Computed values

- Ru (P6_3/mmc, No. 194), suspended 1.22 nm diameter [0001]-oriented nanowire, 37 atoms per repeat: RPBE on rescaled r²SCAN geometries (remark: this method missed its lab check on elements' work functions) WF 4.40 eV
- α-cristobalite SiO2(101) with 4.9 single silanols per nm², reaction O-H* + SiMe3Cl + pyridine → O-SiMe3* + pyridine·HCl (first ligand exchange), 1.63 nm² cell: r²SCAN+rVV10 (remark: this method missed its lab check on barriers) activation energy from the adsorbed state 0.96 eV, transition state energy with respect to the isolated reactants -0.46 eV, reverse barrier from the adsorbed products 1.29 eV, maximum uphill energy along the full pathway through desorption, from any state to any later one 0.99 eV